{"formula": "bare cubic TaN(100), distorted versus amorphous SiO2 with 4.1 OH per nm²", "case": "initial uptake of Hf(NO3)4 with no inhibitor, precursor at 10 Pa", "xc": "transition-state theory on r2SCAN+rVV10 (no better than guessing on published processes)", "remark": "this method missed its lab check on sticking probabilities; first steps on ideal surfaces, not a film's selectivity; one patch of a glass that a learned potential made; the limits are for a further step that takes 1 s or no time; the slab has a lower form; this approach missed its lab check on selectivity; uptake on TaN(100) may be too high", "lower limit of log10 of the uptake rate on TaN(100) over that on SiO2 (150 °C)": 0.0, "upper limit of log10 of the uptake rate on TaN(100) over that on SiO2 (150 °C)": 1.8}